Computed values

SevenNet-0 (machine-learned potential) run on WTi2VO8 [Pmmm, No. 47], under uniaxial strain of -1% in the [100] direction (remark: doubtful: it relaxed to a cell whose proportions differ from the given one's by over 8%) finished: cell volume per atom = 11.1 Å³/atom
DFT-LDA run on ScAlO3 [I4/mcm, No. 140] finished: calculated E_gap = 2.68 eV
DFT (PBEsol) run on hexagonal Laves phase ScRu2, +2.25% isotropic strain within the (10-10) plane finished: electronic density of states near the Fermi level (within about 0.4 eV) = 0.997 states/eV per atom, elastic strain energy = 11.08 meV atom⁻¹, avg. in-plane stress (+ = tension) = 5.171 GPa
SCAN run on Sr2ZrSnO6 [I4/m, No. 87], +2% isotropic strain within the (110) plane finished: calculated E_gap = 4.53 eV